compound  symmetry  functional  formation energy per atom [eV/atom]
CsGeI$_{3}$  No. 160  PET-OMat-S (machine-learned potential)  -1.0